{"formula": "NaLiCd3O4", "sg": "Cm", "xc": "GGA-PBEsol", "lowest optical phonon frequency at Γ (imaginary shown as negative) [1/cm]": 59.28}
{"formula": "CrMoRu", "sg": "Imma", "xc": "WC", "remark": "doubtful: it includes the strain energy of another functional's geometry", "Cr2Ru–Mo2Ru mixing energy (Fd-3m endmembers as reference) [meV atom⁻¹]": 30.62}
{"formula": "SrTa2Si2C", "sg": "P4/mmm", "xc": "r²SCAN", "ρ0λ along c [10⁻¹⁶ Ω m²]": 61.46}
{"formula": "RuTi3CN", "sg": "Amm2", "xc": "SOGGA", "volume per atom [Å³/atom]": 11.9}
{"formula": "LiNaMoSe4", "sg": "I-4", "xc": "r²SCAN", "volume per atom [Å³/atom]": 32.2}
{"formula": "FrNa2AsO4", "sg": "I-42m", "xc": "r²SCAN+D3(BJ)", "formation energy from the elements [eV atom⁻¹]": -1.85}
{"formula": "In3GaAl2N6", "sg": "P3m1", "case": "+1.2% biaxial strain in the (0001) plane", "xc": "PET-OMAD-S (machine-learned potential)", "remark": "without LO-TO splitting", "ω_max(Γ) [1/cm]": 756}
{"formula": "HfTiTa4", "sg": "F-43m", "xc": "GGA-PBEsol", "calculated E_gap [eV]": 0.00}
{"formula": "In2Al", "sg": "I4/mcm", "xc": "GGA-PBEsol", "volume per atom [Å³/atom]": 23.0}
{"formula": "WMoVCrC2", "sg": "P4mm", "case": "cell parameters taken from NbMoVCrC2", "xc": "HSE", "remark": "without LO-TO splitting", "ω_max(Γ) [1/cm]": 698}
{"formula": "Ba2BO3Cl", "sg": "P-3m1", "xc": "HISS+SOC", "elastic modulus C44 [GPa]": 15.66, "maximum zone-centre vibrational frequency of the computational cell [1/cm]": 1273, "Hill-averaged Poisson ratio": 0.305, "polycrystalline P-wave velocity [km s⁻¹]": 4.431, "vt (polycrystal) [km s⁻¹]": 2.348, "Debye temperature from elastic constants [K]": 288.8}
{"formula": "Mo2Ru3Ni", "sg": "P-6m2", "xc": "LDA", "remark": "doubtful: it includes the strain energy of another functional's geometry", "formation energy from the elements [eV atom⁻¹]": 0.11}